First-principles data

VPd6In [P4/mmm, #123]; PET-OMat-S (machine-learned potential); G_H: 63.31 GPa; Young's modulus (Voigt–Reuss–Hill average): 167.4 GPa; second-order elastic constant C11: 219.2 GPa; second-order elastic constant C12: 129.2 GPa; second-order elastic constant C13: 126.2 GPa; second-order elastic constant C33: 207.7 GPa
LuHfZr2 [Cmmm, #65], cell parameters taken from ScHfZr2; DFT (PBEsol); average nearest-neighbor distance: 3.139 Å; average of the 12 shortest interatomic distances from the Lu site: 3.151 Å
ordered Na0.5Rb0.5BiTe2 [C2, #5]; r2SCAN meta-GGA; softest optical mode frequency at q = 0 (negative if unstable): 23.55 cm^-1; orientationally averaged electronic relative permittivity ε_r,∞: 8.215; long-wavelength refractive index n_∞ averaged over polarisation directions: 2.866
BaHfIrAl [F-43m, #216]; r2SCAN meta-GGA (remark: doubtful); D_calc: 10.91 g cm⁻³
Y3PdZn2 [P-3m1]; r2SCAN meta-GGA; phonon-limited in-plane resistivity ρ_ab at room temperature: 33.71 μΩ cm; phonon-limited resistivity along the c axis at room temperature: 38.10 μΩ cm; electron-phonon coupling constant λ: 0.426; electron mean free path at room temperature: 5.133 nm
L12 titanium trialuminide; HSE06 hybrid DFT (remark: without LO-TO splitting); ω_max(Γ): 354 cm^-1
Si2CGe [Fmm2], -0.8% uniaxial strain along [001]; HSE06 hybrid DFT; elastic strain energy: 0.619 meV/atom; applied uniaxial stress (σ > 0 for tension): -1.524 GPa
Ti3Fe2Ga [P4/mmm, #123]; DFT-LDA; electronic density of states near the Fermi level (within about 0.2 eV): 0.660 states/eV per atom